Task: estimate the PET-MAD-S 1.6 (machine-learned potential) result for Mg₃RuPd₂Sn₃ intermetallic [P6̄2m].
Answer: single-crystal elastic constant C44 46.23 GPa, Poisson's ratio (Hill) 0.294, longitudinal acoustic velocity (polycrystalline average) 4.408 km s⁻¹, shear sound speed (polycrystalline) 2.380 km s⁻¹ and θ_D^el 299.8 K

Q: What does SevenNet-0 (machine-learned potential) give for SrZnCl₄ (strontium zinc chloride) [I4₁/a]?
A: The single-crystal elastic constant C44 is 11.84 GPa, the Poisson's ratio (Hill) is 0.326, the longitudinal acoustic velocity (polycrystalline average) is 4.020 km s⁻¹, the shear sound speed (polycrystalline) is 2.042 km s⁻¹ and the θ_D^el is 228.5 K.

Q: What does EAM (force field) give for Au₅Al intermetallic [P6̄2m]?
A: The single-crystal elastic constant C44 is 19.49 GPa, the Poisson's ratio (Hill) is 0.412, the longitudinal acoustic velocity (polycrystalline average) is 3.299 km s⁻¹, the shear sound speed (polycrystalline) is 1.273 km s⁻¹ and the θ_D^el is 166.9 K.

Task: estimate the PET-OMAD-S (machine-learned potential) result for Pd₃AuSn₂Sb₆ (palladium gold tin antimonide) [R3̄].
Answer: single-crystal elastic constant C44 28.01 GPa, Poisson's ratio (Hill) 0.361, longitudinal acoustic velocity (polycrystalline average) 3.703 km s⁻¹, shear sound speed (polycrystalline) 1.725 km s⁻¹ and θ_D^el 203.2 K

Q: What does SevenNet-0 (machine-learned potential) give for BaSrBiF2 [I4mm]?
A: The single-crystal elastic constant C44 is 14.99 GPa, the Poisson's ratio (Hill) is 0.311, the longitudinal acoustic velocity (polycrystalline average) is 3.013 km s⁻¹, the shear sound speed (polycrystalline) is 1.578 km s⁻¹ and the θ_D^el is 175.9 K.

Task: estimate the PET-OMat-S (machine-learned potential) result for Zr₂VCu₃ intermetallic [R3̄m].
Answer: single-crystal elastic constant C44 23.07 GPa, highest Gamma-point phonon wavenumber of the calculated cell 282.0 cm-1, Poisson's ratio (Hill) 0.387, longitudinal acoustic velocity (polycrystalline average) 4.604 km s⁻¹, shear sound speed (polycrystalline) 1.976 km s⁻¹ and θ_D^el 266.0 K

Task: estimate the MACE-MPA-0+D3(BJ) (machine-learned potential) result for As1 La1 S1 Sr1 [R3m].
Answer: single-crystal elastic constant C44 46.92 GPa, Poisson's ratio (Hill) 0.240, longitudinal acoustic velocity (polycrystalline average) 4.605 km s⁻¹, shear sound speed (polycrystalline) 2.694 km s⁻¹ and θ_D^el 293.0 K

Q: What does MACE-MPA-0 (machine-learned potential) give for Ti₅IrGa₂ intermetallic [I4/mmm]?
A: The single-crystal elastic constant C44 is 56.22 GPa, the Poisson's ratio (Hill) is 0.352, the longitudinal acoustic velocity (polycrystalline average) is 4.997 km s⁻¹, the shear sound speed (polycrystalline) is 2.390 km s⁻¹ and the θ_D^el is 318.4 K.

Task: estimate the PET-OMat-S (machine-learned potential) result for Hf₂Ni₂GaBi intermetallic [I4̄2d].
Answer: single-crystal elastic constant C44 64.93 GPa, Poisson's ratio (Hill) 0.258, longitudinal acoustic velocity (polycrystalline average) 4.415 km s⁻¹, shear sound speed (polycrystalline) 2.522 km s⁻¹ and θ_D^el 314.8 K

Task: estimate the PET-OMat-S (machine-learned potential) result for HgZn3S3Se [P3m1].
Answer: single-crystal elastic constant C44 22.75 GPa and Poisson's ratio (Hill) 0.311

Q: What does PET-OMAD-S (machine-learned potential) give for Ti₂Au₂C (titanium gold carbide) [R3̄m]?
A: The single-crystal elastic constant C44 is 63.56 GPa, the Poisson's ratio (Hill) is 0.335, the longitudinal acoustic velocity (polycrystalline average) is 4.426 km s⁻¹, the shear sound speed (polycrystalline) is 2.206 km s⁻¹ and the θ_D^el is 303.9 K.

Q: What does PET-MAD-S 1.6 (machine-learned potential) give for Mg₃Y₃IrZn₂ intermetallic [P6̄2m]?
A: The single-crystal elastic constant C44 is 42.74 GPa, the Poisson's ratio (Hill) is 0.342, the longitudinal acoustic velocity (polycrystalline average) is 3.884 km s⁻¹, the shear sound speed (polycrystalline) is 1.903 km s⁻¹ and the θ_D^el is 227.0 K.

Q: What does PET-OMat-S (machine-learned potential) give for Mn₂Fe₃Al₄ intermetallic [P3̄m1]?
A: The single-crystal elastic constant C44 is 37.87 GPa, the Poisson's ratio (Hill) is 0.347, the longitudinal acoustic velocity (polycrystalline average) is 5.382 km s⁻¹, the shear sound speed (polycrystalline) is 2.602 km s⁻¹ and the θ_D^el is 374.7 K.

Task: estimate the PET-OMat-S (machine-learned potential) result for MnPdNiGa intermetallic [I4̄m2].
Answer: single-crystal elastic constant C44 78.46 GPa, Poisson's ratio (Hill) 0.336, longitudinal acoustic velocity (polycrystalline average) 4.757 km s⁻¹, shear sound speed (polycrystalline) 2.364 km s⁻¹ and θ_D^el 332.0 K

Task: estimate the PET-OMat-S+D3(BJ) (machine-learned potential) result for Ag₃Ga₂AlS₆ (silver gallium aluminum sulfide) [I4̄].
Answer: single-crystal elastic constant C44 21.92 GPa, highest Gamma-point phonon wavenumber of the calculated cell 457.5 cm-1, Poisson's ratio (Hill) 0.380, longitudinal acoustic velocity (polycrystalline average) 4.559 km s⁻¹, shear sound speed (polycrystalline) 2.009 km s⁻¹ and θ_D^el 244.4 K

Task: estimate the PET-OMat-S (machine-learned potential) result for Ba₂MgAu intermetallic [P4/mmm].
Answer: single-crystal elastic constant C44 13.30 GPa, Poisson's ratio (Hill) 0.281, longitudinal acoustic velocity (polycrystalline average) 2.570 km s⁻¹, shear sound speed (polycrystalline) 1.420 km s⁻¹ and θ_D^el 141.5 K

Task: estimate the PET-MAD-S 1.6 (machine-learned potential) result for Hf2TaAu [P4/mmm] (remark: doubtful: it relaxed to a cell whose proportions differ from the given one's by over 8%).
Answer: single-crystal elastic constant C44 89.47 GPa and Poisson's ratio (Hill) 0.390

Task: estimate the SevenNet-0 (machine-learned potential) result for Rh₄Ni₅ intermetallic [I4/mmm].
Answer: single-crystal elastic constant C44 105.8 GPa, Poisson's ratio (Hill) 0.383, longitudinal acoustic velocity (polycrystalline average) 5.750 km s⁻¹, shear sound speed (polycrystalline) 2.501 km s⁻¹ and θ_D^el 361.9 K

Q: What does PET-OMAD-S (machine-learned potential) give for Zr2WSi2 [P4/mbm]?
A: The single-crystal elastic constant C44 is 117.2 GPa, the highest Gamma-point phonon wavenumber of the calculated cell is 428.4 cm-1, the Poisson's ratio (Hill) is 0.256, the longitudinal acoustic velocity (polycrystalline average) is 5.858 km s⁻¹, the shear sound speed (polycrystalline) is 3.353 km s⁻¹ and the θ_D^el is 434.2 K.

Q: What does PET-OMat-S (machine-learned potential) give for Fe₂CoPt₂Ni intermetallic [P4mm]?
A: The single-crystal elastic constant C44 is 113.2 GPa, the Poisson's ratio (Hill) is 0.129, the longitudinal acoustic velocity (polycrystalline average) is 3.967 km s⁻¹, the shear sound speed (polycrystalline) is 2.590 km s⁻¹ and the θ_D^el is 359.8 K.

Task: estimate the PBEsol result for PbMn₂Cl₆ (lead manganese chloride) [P3̄1m].
Answer: single-crystal elastic constant C44 17.99 GPa, largest atomic spin magnetic moment 4.423 Bohr magnetons, Poisson's ratio (Hill) 0.343, longitudinal acoustic velocity (polycrystalline average) 3.816 km s⁻¹, shear sound speed (polycrystalline) 1.863 km s⁻¹ and θ_D^el 213.9 K

Task: estimate the HSE06 result for Sr₂AuP (strontium gold phosphide) [R3m].
Answer: single-crystal elastic constant C44 12.93 GPa, Poisson's ratio (Hill) 0.279, longitudinal acoustic velocity (polycrystalline average) 3.138 km s⁻¹, shear sound speed (polycrystalline) 1.739 km s⁻¹ and θ_D^el 180.8 K

Q: What does PBEsol give for Mg3V2O8 [R-3m]?
A: The single-crystal elastic constant C44 is 66.46 GPa, the Poisson's ratio (Hill) is 0.269, the longitudinal acoustic velocity (polycrystalline average) is 7.639 km s⁻¹, the shear sound speed (polycrystalline) is 4.291 km s⁻¹ and the θ_D^el is 640.0 K.

Q: What does PBEsol give for TiPtCuAl intermetallic [F4̄3m]?
A: The single-crystal elastic constant C44 is 98.88 GPa and the Poisson's ratio (Hill) is 0.386.

Q: What does MACE-MPA-0 (machine-learned potential) give for GaScO₃ (gallium scandium oxide) [R3c]?
A: The single-crystal elastic constant C44 is 70.51 GPa, the Poisson's ratio (Hill) is 0.306, the longitudinal acoustic velocity (polycrystalline average) is 7.383 km s⁻¹, the shear sound speed (polycrystalline) is 3.904 km s⁻¹ and the θ_D^el is 585.0 K.

Task: estimate the PBEsol result for chalcopyrite MgSiP₂ [I4̄2d].
Answer: single-crystal elastic constant C44 50.03 GPa, Poisson's ratio (Hill) 0.315, longitudinal acoustic velocity (polycrystalline average) 7.188 km s⁻¹, shear sound speed (polycrystalline) 3.739 km s⁻¹ and θ_D^el 453.6 K

Task: estimate the PBEsol result for TaRu5Si4 [P4/mmm].
Answer: single-crystal elastic constant C44 69.01 GPa, Poisson's ratio (Hill) 0.345, longitudinal acoustic velocity (polycrystalline average) 6.274 km s⁻¹, shear sound speed (polycrystalline) 3.052 km s⁻¹ and θ_D^el 435.2 K

Q: What does PET-OMat-S (machine-learned potential) give for YIr₂GaSi (yttrium iridium gallium silicide) [P4/nmm]?
A: The single-crystal elastic constant C44 is 48.51 GPa, the Poisson's ratio (Hill) is 0.366, the longitudinal acoustic velocity (polycrystalline average) is 4.505 km s⁻¹, the shear sound speed (polycrystalline) is 2.068 km s⁻¹ and the θ_D^el is 267.6 K.

Q: What does PET-OMAD-S (machine-learned potential) give for Ba₃Mg₄La intermetallic [P4/mmm]?
A: The single-crystal elastic constant C44 is 18.46 GPa, the Poisson's ratio (Hill) is 0.274, the longitudinal acoustic velocity (polycrystalline average) is 3.039 km s⁻¹, the shear sound speed (polycrystalline) is 1.696 km s⁻¹ and the θ_D^el is 169.6 K.

Task: estimate the PET-MAD-S 1.6 (machine-learned potential) result for ZrV5Ir2 [P-4m2].
Answer: single-crystal elastic constant C44 84.93 GPa, highest Gamma-point phonon wavenumber of the calculated cell 344.2 cm-1, Poisson's ratio (Hill) 0.297, longitudinal acoustic velocity (polycrystalline average) 5.451 km s⁻¹, shear sound speed (polycrystalline) 2.931 km s⁻¹ and θ_D^el 398.3 K

Q: What does PET-OMat-S (machine-learned potential) give for Fe4Co3Pd [I41/amd]?
A: The single-crystal elastic constant C44 is 102.9 GPa, the Poisson's ratio (Hill) is 0.398, the longitudinal acoustic velocity (polycrystalline average) is 5.027 km s⁻¹, the shear sound speed (polycrystalline) is 2.069 km s⁻¹ and the θ_D^el is 303.1 K.

Task: estimate the PBEsol result for Ca1 Nb1 O8 V1 Zr1 [I4̄m2].
Answer: single-crystal elastic constant C44 33.98 GPa, highest Gamma-point phonon wavenumber of the calculated cell 921.6 cm-1, energy relative to the composition-weighted average of CaZrV₂O₈ and CaZrNb₂O₈ in their I4̄m2 forms -10.34 meV atom⁻¹, Poisson's ratio (Hill) 0.354, longitudinal acoustic velocity (polycrystalline average) 6.958 km s⁻¹ and shear sound speed (polycrystalline) 3.310 km s⁻¹